{"compound": "KLiPdO2", "space_group": "C2/m", "method": "PBEsol", "remark": "without LO-TO splitting", "highest optical phonon frequency at Γ [1/cm]": 574}
{"compound": "Ag2ZnIn", "space_group": "No. 119", "method": "MACE-MPA-0 (machine-learned potential)", "remark": "without LO-TO splitting", "highest optical phonon frequency at Γ [1/cm]": 135}